r²SCAN gives tetragonal MgZnSn2 (P4/mmm) a DOS at EF of 0.38 per eV per atom.
r²SCAN predicts that orthorhombic YPt5Ga2 (Immm) has a Pt–Ga nearest-neighbor distance of 2.41 Å and an Y–Ga nearest-neighbor distance of 3.17 Å.